Computed values

crystal, space group, system, theory, remark, formation energy [eV/atom], lab value
Ge6SiO8, F-43m, -, WC, -, -1.50, -
tetragonal Ca1 F1 H2 Rb1, P4/mmm, -, PBEsol, -, -1.43, -
rhombohedral La2 O6 Sr1 Ti1, R-3, -, SevenNet-l3i5 (machine-learned potential), -, -3.20, -
trigonal F2 O6 P2 Te1, P-3, -, r2SCAN+D4, doubtful: it includes the strain energy of another functional's geometry, -2.13, -
Cd2SnPbGe2P2As2, P1, -, r²SCAN, -, -0.04, -
tetragonal Au1 Ge1 Mn2, P4/mmm, -, HSE06, -, -0.20, -
tetragonal Al4 Co3 Ru1, P4/mmm, -, mBEEF, -, -0.73, -
CaO2, C2/c, -, mBEEF, -, -2.24, "CaO2 (C11, I4/mmm): formation enthalpy -652.7 kJ/mol (298.15 K)"
rhombohedral N1 Nb3, R-3c, -, HSE06, -, -0.72, -
Ru2IrAg, Pmmm, -, PBEsol, -, 0.37, -
cubic As4 Ge3, P-43m, -, mBEEF, -, 0.00, -
tetragonal As1 Cs1 Mg1, P4/nmm, -, PBEsol, -, -0.69, -
monoclinic B3 N4 Ti1, Pm, -, HSE06, -, -0.99, -
Pt2Si3Ge, Pm, -, MACE-MPA-0 (machine-learned potential), -, -0.44, -
HfZrPd3Ag, Imm2, -, rev-vdW-DF2, -, -0.65, -
CsScMnCl6, P312, -, PBEsol, -, -1.83, -
orthorhombic Al1 Li2, Cmcm, -, r²SCAN, -, -0.17, -
tetragonal Cl3 Li7 O2, I4/mmm, -, PBEsol, -, -1.88, -
monoclinic Al1 Ga1 O8 V2, C2/m, -, r2SCAN+D3(BJ)-ATM, -, -2.60, -
Li2Mg2AsP, P-4m2, 1 + 1 superlattice, PBEsol, -, -0.75, -
orthorhombic Al4 As3 Bi1, Amm2, -, r²SCAN, -, -0.42, -
orthorhombic Mo1 Ti3, Cmcm, -, rev-vdW-DF2, doubtful: it includes the strain energy of another functional's geometry, -0.04, -
cubic Be4 O1 Te3, P-43m, -, HSE06, -, -0.66, -
monoclinic Cs2 S3 Si1, C2/m, -, PET-MAD-S 1.6 (machine-learned potential), -, -1.37, -
Ti2SiGe3, C2, -, HSE06, doubtful: it includes the strain energy of another functional's geometry, -0.45, -
trigonal dimagnesium silicate, P-3m1, -, r²SCAN, -, -3.06, "Mg2SiO4 (olivine, Pnma): formation enthalpy -2175.7 kJ/mol (298.15 K)"
Ca2YLuCo4Ge4, C2/m, -, HSE06, -, -0.20, -
Nb2CN, Pmmn, -, HSE06, doubtful: it includes the strain energy of another functional's geometry, -0.88, -
monoclinic Cd1 Cu2 S2 Se2 Sn1, C2, -, r²SCAN, -, -0.50, -
hexagonal Ge1 La2 Ni2 Si1, P-6m2, -, HSE06, doubtful: it includes the strain energy of another functional's geometry, -0.73, -
orthorhombic Fe1 S1 Sb1, Pmn2_1, -, r²SCAN, doubtful, -0.22, -
MoNiGa, Imma, -, optB86b-vdW, doubtful: it includes the strain energy of another functional's geometry, -0.24, -